{"compound": "In4CdSb4Se", "space_group": "R3m, no. 160", "method": "r2SCAN+rVV10", "u_rms of Cd along c at 298 K [Å]": 0.135, "rms vibrational amplitude of cadmium in a direction perpendicular to c at 298 K [Å]": 0.155, "u_rms of In along c at 298 K [Å]": 0.137, "rms vibrational amplitude of indium in a direction perpendicular to c at 298 K [Å]": 0.136, "u_rms of Sb along c at 298 K [Å]": 0.126, "rms vibrational amplitude of antimony in a direction perpendicular to c at 298 K [Å]": 0.128}
{"compound": "IOF3", "space_group": "P212121", "method": "r2SCAN+rVV10", "rms vibrational amplitude of I in the a direction at 298 K [Å]": 0.110, "r.m.s. amplitude of vibration of iodine parallel to the b axis at 298 K [Å]": 0.108, "u_rms of I along c at 298 K [Å]": 0.116, "rms vibrational amplitude of O in the a direction at 298 K [Å]": 0.124, "r.m.s. amplitude of vibration of oxygen parallel to the b axis at 298 K [Å]": 0.119, "u_rms of O along c at 298 K [Å]": 0.167}
{"compound": "Zn(IO3)2", "space_group": "P21", "method": "r²SCAN", "rms vibrational amplitude of O in the a direction at 298 K [Å]": 0.114, "r.m.s. amplitude of vibration of oxygen parallel to the b axis at 298 K [Å]": 0.134, "u_rms of O along c at 298 K [Å]": 0.117}
{"compound": "In2CdCu2Se5", "space_group": "Cm, no. 8", "method": "r2SCAN+rVV10", "rms vibrational amplitude of Cu in the a direction at 298 K [Å]": 0.145, "r.m.s. amplitude of vibration of copper parallel to the b axis at 298 K [Å]": 0.138, "u_rms of Cu along c at 298 K [Å]": 0.153, "rms vibrational amplitude of Cd in the a direction at 298 K [Å]": 0.141, "r.m.s. amplitude of vibration of cadmium parallel to the b axis at 298 K [Å]": 0.147, "u_rms of Cd along c at 298 K [Å]": 0.143}
{"compound": "HgAg2SiTe3Se", "space_group": "Cm, no. 8", "method": "r2SCAN+rVV10", "rms vibrational amplitude of Se in the a direction at 298 K [Å]": 0.121, "r.m.s. amplitude of vibration of selenium parallel to the b axis at 298 K [Å]": 0.154, "u_rms of Se along c at 298 K [Å]": 0.130}
{"compound": "La2Ti2O5Se2", "space_group": "C2/m", "method": "r²SCAN", "rms vibrational amplitude of O in the a direction at 298 K [Å]": 0.091, "r.m.s. amplitude of vibration of oxygen parallel to the b axis at 298 K [Å]": 0.092, "u_rms of O along c at 298 K [Å]": 0.087, "rms vibrational amplitude of Se in the a direction at 298 K [Å]": 0.074, "r.m.s. amplitude of vibration of selenium parallel to the b axis at 298 K [Å]": 0.075, "u_rms of Se along c at 298 K [Å]": 0.097}
{"compound": "CdCu2GeTe3S", "space_group": "Cm, no. 8", "method": "r2SCAN+rVV10", "rms vibrational amplitude of Ge in the a direction at 298 K [Å]": 0.103, "r.m.s. amplitude of vibration of germanium parallel to the b axis at 298 K [Å]": 0.102, "u_rms of Ge along c at 298 K [Å]": 0.097, "rms vibrational amplitude of Te in the a direction at 298 K [Å]": 0.109, "r.m.s. amplitude of vibration of tellurium parallel to the b axis at 298 K [Å]": 0.106, "u_rms of Te along c at 298 K [Å]": 0.109}
{"compound": "CdMgTe2", "space_group": "Amm2, no. 38", "method": "r2SCAN+rVV10", "rms vibrational amplitude of Mg in the a direction at 298 K [Å]": 0.143, "r.m.s. amplitude of vibration of magnesium parallel to the b axis at 298 K [Å]": 0.164, "u_rms of Mg along c at 298 K [Å]": 0.153, "rms vibrational amplitude of Cd in the a direction at 298 K [Å]": 0.143, "r.m.s. amplitude of vibration of cadmium parallel to the b axis at 298 K [Å]": 0.148, "u_rms of Cd along c at 298 K [Å]": 0.191}
{"compound": "KSn(SO4)F", "space_group": "P-1", "method": "r²SCAN", "rms vibrational amplitude of F in the a direction at 298 K [Å]": 0.143, "r.m.s. amplitude of vibration of fluorine parallel to the b axis at 298 K [Å]": 0.160, "u_rms of F along c at 298 K [Å]": 0.128}
{"compound": "Mg3ZnO4", "space_group": "Cm", "method": "r²SCAN", "rms vibrational amplitude of O in the a direction at 298 K [Å]": 0.080, "r.m.s. amplitude of vibration of oxygen parallel to the b axis at 298 K [Å]": 0.077, "u_rms of O along c at 298 K [Å]": 0.077}
{"compound": "GaIn5S8", "space_group": "I-4, no. 82", "method": "r²SCAN", "u_rms of In along c at 298 K [Å]": 0.152, "rms vibrational amplitude of indium in a direction perpendicular to c at 298 K [Å]": 0.119, "u_rms of Ga along c at 298 K [Å]": 0.149, "rms vibrational amplitude of gallium in a direction perpendicular to c at 298 K [Å]": 0.108, "u_rms of S along c at 298 K [Å]": 0.137, "rms vibrational amplitude of sulfur in a direction perpendicular to c at 298 K [Å]": 0.120}
{"compound": "AuGeP", "space_group": "C2, no. 5", "method": "r²SCAN", "rms vibrational amplitude of P in the a direction at 298 K [Å]": 0.082, "r.m.s. amplitude of vibration of phosphorus parallel to the b axis at 298 K [Å]": 0.069, "u_rms of P along c at 298 K [Å]": 0.067}
{"compound": "InScMnF6", "space_group": "P312, no. 149", "method": "r2SCAN+U", "u_rms of Mn along c at 298 K [Å]": 0.194, "rms vibrational amplitude of manganese in a direction perpendicular to c at 298 K [Å]": 0.125, "u_rms of Sc along c at 298 K [Å]": 0.173, "rms vibrational amplitude of scandium in a direction perpendicular to c at 298 K [Å]": 0.123, "u_rms of In along c at 298 K [Å]": 0.196, "rms vibrational amplitude of indium in a direction perpendicular to c at 298 K [Å]": 0.201}
{"compound": "MgCl2O8", "space_group": "P21/c, no. 14", "method": "r²SCAN", "rms vibrational amplitude of Mg in the a direction at 298 K [Å]": 0.097, "r.m.s. amplitude of vibration of magnesium parallel to the b axis at 298 K [Å]": 0.094, "u_rms of Mg along c at 298 K [Å]": 0.107, "rms vibrational amplitude of Cl in the a direction at 298 K [Å]": 0.099, "r.m.s. amplitude of vibration of chlorine parallel to the b axis at 298 K [Å]": 0.097, "u_rms of Cl along c at 298 K [Å]": 0.100}
{"compound": "Ga2Cu2TeSe3", "space_group": "C2, no. 5", "method": "r²SCAN", "rms vibrational amplitude of Cu in the a direction at 298 K [Å]": 0.123, "r.m.s. amplitude of vibration of copper parallel to the b axis at 298 K [Å]": 0.127, "u_rms of Cu along c at 298 K [Å]": 0.125, "rms vibrational amplitude of Ga in the a direction at 298 K [Å]": 0.099, "r.m.s. amplitude of vibration of gallium parallel to the b axis at 298 K [Å]": 0.101, "u_rms of Ga along c at 298 K [Å]": 0.101}
{"compound": "Hg2SrF8", "space_group": "I422, no. 97", "method": "r²SCAN", "u_rms of Sr along c at 298 K [Å]": 0.103, "rms vibrational amplitude of strontium in a direction perpendicular to c at 298 K [Å]": 0.132, "u_rms of Hg along c at 298 K [Å]": 0.144, "rms vibrational amplitude of mercury in a direction perpendicular to c at 298 K [Å]": 0.115, "u_rms of F along c at 298 K [Å]": 0.190, "rms vibrational amplitude of fluorine in a direction perpendicular to c at 298 K [Å]": 0.161}
{"compound": "TiPb3O5", "space_group": "P21, no. 4", "method": "r²SCAN", "rms vibrational amplitude of O in the a direction at 298 K [Å]": 0.118, "r.m.s. amplitude of vibration of oxygen parallel to the b axis at 298 K [Å]": 0.135, "u_rms of O along c at 298 K [Å]": 0.127}
{"compound": "BaCu(TeO3)2", "space_group": "C2/c", "method": "r²SCAN", "rms vibrational amplitude of Ba in the a direction at 298 K [Å]": 0.116, "rms vibrational amplitude of Cu in the a direction at 298 K [Å]": 0.121}
{"compound": "Zn5Te4Se", "space_group": "P3m1, no. 156", "method": "r2SCAN+rVV10", "u_rms of Zn along c at 298 K [Å]": 0.121, "rms vibrational amplitude of zinc in a direction perpendicular to c at 298 K [Å]": 0.125, "u_rms of Te along c at 298 K [Å]": 0.103, "rms vibrational amplitude of tellurium in a direction perpendicular to c at 298 K [Å]": 0.110, "u_rms of Se along c at 298 K [Å]": 0.100, "rms vibrational amplitude of selenium in a direction perpendicular to c at 298 K [Å]": 0.104}
{"compound": "CrLuO4", "space_group": "I4122, no. 98", "method": "r2SCAN+U", "u_rms of Lu along c at 298 K [Å]": 0.063, "rms vibrational amplitude of lutetium in a direction perpendicular to c at 298 K [Å]": 0.070, "u_rms of Cr along c at 298 K [Å]": 0.057, "rms vibrational amplitude of chromium in a direction perpendicular to c at 298 K [Å]": 0.068, "u_rms of O along c at 298 K [Å]": 0.083, "rms vibrational amplitude of oxygen in a direction perpendicular to c at 298 K [Å]": 0.098}
{"compound": "V5MgO12", "space_group": "P1, no. 1", "method": "r2SCAN+U", "rms vibrational amplitude of Mg in the a direction at 298 K [Å]": 0.095, "r.m.s. amplitude of vibration of magnesium parallel to the b axis at 298 K [Å]": 0.084, "u_rms of Mg along c at 298 K [Å]": 0.088, "rms vibrational amplitude of V in the a direction at 298 K [Å]": 0.081, "r.m.s. amplitude of vibration of vanadium parallel to the b axis at 298 K [Å]": 0.089, "u_rms of V along c at 298 K [Å]": 0.086}
{"compound": "SnCdCu2Te3S", "space_group": "Cm, no. 8", "method": "r2SCAN+rVV10", "rms vibrational amplitude of Sn in the a direction at 298 K [Å]": 0.112, "r.m.s. amplitude of vibration of tin parallel to the b axis at 298 K [Å]": 0.110, "u_rms of Sn along c at 298 K [Å]": 0.105, "rms vibrational amplitude of Te in the a direction at 298 K [Å]": 0.115, "r.m.s. amplitude of vibration of tellurium parallel to the b axis at 298 K [Å]": 0.111, "u_rms of Te along c at 298 K [Å]": 0.113}
{"compound": "Ga2NiSe4", "space_group": "P-3m1, no. 164", "method": "r2SCAN+rVV10", "u_rms of Ni along c at 298 K [Å]": 0.108, "rms vibrational amplitude of nickel in a direction perpendicular to c at 298 K [Å]": 0.094, "u_rms of Ga along c at 298 K [Å]": 0.099, "rms vibrational amplitude of gallium in a direction perpendicular to c at 298 K [Å]": 0.100, "u_rms of Se along c at 298 K [Å]": 0.098, "rms vibrational amplitude of selenium in a direction perpendicular to c at 298 K [Å]": 0.093}
{"compound": "PO2F", "space_group": "P212121, no. 19", "method": "r2SCAN+rVV10", "rms vibrational amplitude of F in the a direction at 298 K [Å]": 0.138, "r.m.s. amplitude of vibration of fluorine parallel to the b axis at 298 K [Å]": 0.114, "u_rms of F along c at 298 K [Å]": 0.162}
{"compound": "BeMgTe2", "space_group": "Pmn21, no. 31", "method": "r2SCAN+rVV10", "rms vibrational amplitude of Te in the a direction at 298 K [Å]": 0.109, "r.m.s. amplitude of vibration of tellurium parallel to the b axis at 298 K [Å]": 0.102, "u_rms of Te along c at 298 K [Å]": 0.108}
{"compound": "Al2Ag2TeS3", "space_group": "C2, no. 5", "method": "r²SCAN", "rms vibrational amplitude of Te in the a direction at 298 K [Å]": 0.142, "r.m.s. amplitude of vibration of tellurium parallel to the b axis at 298 K [Å]": 0.110, "u_rms of Te along c at 298 K [Å]": 0.115, "rms vibrational amplitude of S in the a direction at 298 K [Å]": 0.111, "r.m.s. amplitude of vibration of sulfur parallel to the b axis at 298 K [Å]": 0.111, "u_rms of S along c at 298 K [Å]": 0.112}
{"compound": "InSn2Se4", "space_group": "I-42d", "method": "r2SCAN+rVV10", "u_rms of In along c at 298 K [Å]": 0.185, "rms vibrational amplitude of indium in a direction perpendicular to c at 298 K [Å]": 0.122, "u_rms of Sn along c at 298 K [Å]": 0.134, "rms vibrational amplitude of tin in a direction perpendicular to c at 298 K [Å]": 0.124, "u_rms of Se along c at 298 K [Å]": 0.136, "rms vibrational amplitude of selenium in a direction perpendicular to c at 298 K [Å]": 0.123}
{"compound": "CdCu2GeSeS3", "space_group": "Cm, no. 8", "method": "r²SCAN", "rms vibrational amplitude of Cu in the a direction at 298 K [Å]": 0.126, "r.m.s. amplitude of vibration of copper parallel to the b axis at 298 K [Å]": 0.132, "u_rms of Cu along c at 298 K [Å]": 0.128, "rms vibrational amplitude of Cd in the a direction at 298 K [Å]": 0.118, "r.m.s. amplitude of vibration of cadmium parallel to the b axis at 298 K [Å]": 0.118, "u_rms of Cd along c at 298 K [Å]": 0.128}
{"compound": "NbCaSi2O7", "space_group": "C2, no. 5", "method": "r²SCAN", "rms vibrational amplitude of Si in the a direction at 298 K [Å]": 0.061, "r.m.s. amplitude of vibration of silicon parallel to the b axis at 298 K [Å]": 0.066, "u_rms of Si along c at 298 K [Å]": 0.063, "rms vibrational amplitude of O in the a direction at 298 K [Å]": 0.085, "r.m.s. amplitude of vibration of oxygen parallel to the b axis at 298 K [Å]": 0.085, "u_rms of O along c at 298 K [Å]": 0.089}
{"compound": "Au2SrF8", "space_group": "I422, no. 97", "method": "r²SCAN", "u_rms of Sr along c at 298 K [Å]": 0.108, "rms vibrational amplitude of strontium in a direction perpendicular to c at 298 K [Å]": 0.121, "u_rms of Au along c at 298 K [Å]": 0.129, "rms vibrational amplitude of gold in a direction perpendicular to c at 298 K [Å]": 0.109, "u_rms of F along c at 298 K [Å]": 0.162, "rms vibrational amplitude of fluorine in a direction perpendicular to c at 298 K [Å]": 0.151}
{"compound": "MgTe", "space_group": "R3m", "method": "r2SCAN+rVV10", "u_rms of Mg along c at 298 K [Å]": 0.147, "rms vibrational amplitude of magnesium in a direction perpendicular to c at 298 K [Å]": 0.144, "u_rms of Te along c at 298 K [Å]": 0.134, "rms vibrational amplitude of tellurium in a direction perpendicular to c at 298 K [Å]": 0.134}
{"compound": "AlGaS3", "space_group": "Cc, no. 9", "method": "r²SCAN", "rms vibrational amplitude of Ga in the a direction at 298 K [Å]": 0.102, "r.m.s. amplitude of vibration of gallium parallel to the b axis at 298 K [Å]": 0.098, "u_rms of Ga along c at 298 K [Å]": 0.092, "rms vibrational amplitude of Al in the a direction at 298 K [Å]": 0.097, "r.m.s. amplitude of vibration of aluminum parallel to the b axis at 298 K [Å]": 0.098, "u_rms of Al along c at 298 K [Å]": 0.093}